DFT results

formula & symmetry & method & result \\
\hline
MgCdSn2P4 & I-4 & r2SCAN+rVV10 & electron eff. mass (ab plane) 0.13 m_e; electron effective mass along [001] 0.15 m_e \\
PuTh$_2$Ca$_3$As$_6$ & No. 12 & r2SCAN+rVV10 & m$_e$*[010] 5.8 m_e; electron m* at 15° relative to the a–b plane normal 7.0 m_e; m$_e$* at 15° from a 15 m_e \\
InPtFeO$_6$ & No. 102 & r2SCAN+U & electron eff. mass (ab plane) 1.8 m_e; electron effective mass along [001] 18 m_e \\
Li2TaNbO4 & P-6m2 & r²SCAN & electron eff. mass (ab plane) 2.1 m_e \\
MnLi$_3$Cl$_6$ & No. 14 & r2SCAN+U & m$_e$*[010] 8.3 m_e; m$_e$* at 11° from a 39 m_e \\
Tb7MnI12 & R-3 & r2SCAN+rVV10 & electron eff. mass (ab plane) 5.2 m_e; electron effective mass along [001] 2.5 m_e \\
rhombohedral lanthanum nickel manganite & No. 148 & r2SCAN+U & electron eff. mass (ab plane) 1.4 m_e; electron effective mass along [001] 1.1 m_e \\
In$_2$ScBiO$_6$ & No. 146 & r²SCAN & electron eff. mass (ab plane) 1.5 m_e; electron effective mass along [001] 1.7 m_e \\
Cr$_3$La$_2$O$_{12}$ & No. 70 & r²SCAN & m$_e$*[010] 1.5 m_e; effective electron mass in the a direction 1.6 m_e; electron effective mass along [001] 1.8 m_e \\
Tm$_2$ErNa$_3$S$_6$ & No. 12 & r²SCAN & effective electron mass in the a direction 0.48 m_e; m$_e$*[010] 0.48 m_e; conduction-band effective mass normal to the (001) plane 0.73 m_e \\
TcNa$_3$N$_3$ & No. 14 & r²SCAN & electron effective mass perpendicular to the bc plane 2.7 m_e; electron effective mass along [001] 5.6 m_e; m$_e$*[010] 11 m_e \\
C$_{12}$H$_{13}$NO$_3$ & No. 4 & r2SCAN+rVV10 & m$_e$*[010] 4.0 m_e \\
Na$_{2}$PuS$_{3}$ (sodium plutonium sulfide) & C2/m, monoclinic & r²SCAN & m$_e$* at 9° from a 5.2 m_e; m$_e$*[010] 24 m_e; electron m* at 9° relative to the a–b plane normal 35 m_e \\
CuWO4 & P-1 & r²SCAN & effective mass of electrons at an angle of 28° to the crystallographic b axis 2.2 m_e; m$_e$* at 26° from a 19 m_e; electron m* at 20° relative to the a–b plane normal 33 m_e \\
Cs$_6$H$_5$F & No. 12 & r2SCAN+rVV10 & electron m* at 17° relative to the a–b plane normal 0.55 m_e; electron mass transverse to that direction 0.58 m_e \\
ordered SrTe$_{0.75}$Se$_{0.25}$ & No. 13 & r2SCAN+rVV10 & electron m* at 4° relative to [101] 0.36 m_e; electron mass transverse to that direction 0.37 m_e \\
Ca3SnF2 & Cmcm & r²SCAN & electron effective mass along [001] 0.25 m_e; effective electron mass in the a direction 1.7 m_e; m$_e$*[010] 7.2 m_e \\
C$_{10}$H$_6$F$_3$LiN$_6$ & No. 2 & r2SCAN+rVV10 & m$_e$* at 3° from a 11 m_e; effective mass of electrons at an angle of 16° to the crystallographic c axis 49 m_e \\
UAg$_2$Sr$_2$Se$_5$ & No. 12 & r2SCAN+rVV10 & m$_e$*[010] 2.4 m_e \\
NpHCl$_2$ & No. 194 & r2SCAN+rVV10 & electron eff. mass (ab plane) 5.9 m_e \\
Fe2CrO4 & P41 & r2SCAN+U & electron eff. mass (ab plane) 16 m_e; electron effective mass along [001] 19 m_e \\
zinc indium selenide (ZnIn$_2$Se$_4$) & No. 82 & r2SCAN+rVV10 & electron eff. mass (ab plane) 0.14 m_e; electron effective mass along [001] 0.18 m_e \\
Ga$_2$InYCl$_6$ & No. 146 & r2SCAN+rVV10 & electron eff. mass (ab plane) 2.2 m_e; electron effective mass along [001] 1.5 m_e \\
C$_7$H$_{13}$CoN$_{12}$ & No. 2 & r2SCAN+rVV10 & effective mass of electrons at an angle of 18° to the crystallographic c axis 14 m_e; electron m* at 5° relative to [110] 32 m_e \\
SnKCsS$_3$ & No. 12 & r2SCAN+rVV10 & m$_e$*[010] 0.65 m_e; electron m* at 4° relative to the a–b plane normal 1.1 m_e; m$_e$* at 4° from a 1.4 m_e \\
Sr2Mg2GeSi & P-6m2 & r²SCAN & electron eff. mass (ab plane) 0.16 m_e; electron effective mass along [001] 0.85 m_e \\
Np$_2$BaCs$_2$S$_7$ & No. 139 & r2SCAN+rVV10 & electron eff. mass (ab plane) 13 m_e; electron effective mass along [001] 22 m_e \\
MoMgRbF$_6$ & No. 74 & r2SCAN+U & m$_e$*[010] 0.55 m_e; electron effective mass along [001] 1.9 m_e; effective electron mass in the a direction 2.0 m_e \\
BiNaCs$_2$Br$_6$ & No. 14 & r2SCAN+rVV10 & electron m* at 24° relative to [101] 0.53 m_e; m$_e$*[010] 0.54 m_e; electron m* at 12° relative to [10$\bar{1}$] 0.72 m_e \\
C14H12N2S4 & P21/c & r2SCAN+rVV10 & m$_e$*[010] 4.4 m_e; effective mass of electrons at an angle of 5° to the crystallographic c axis 6.2 m_e; electron mass in a direction 5° away from the perpendicular to the b–c plane 8.9 m_e \\
Mn$_2$OF$_3$ & No. 74 & r2SCAN+U & effective electron mass in the a direction 0.51 m_e; m$_e$*[010] 0.86 m_e; electron effective mass along [001] 1.5 m_e \\
RhBrCl2 & C2/m & r2SCAN+rVV10 & electron m* at 13° relative to [101] 1.1 m_e; m$_e$*[010] 2.7 m_e; electron m* at 13° relative to [10$\bar{1}$] 3.3 m_e \\